First-principles data

1. ordered NiSe1.5S0.5 (C2/m), two-dimensional (2D) nanosheet, 2L: rVV10 energy of cleavage 0.70 J/m²
2. Sb2OSSe (C2/m), sheet, 2 layers: rVV10 energy of cleavage 0.49 J/m²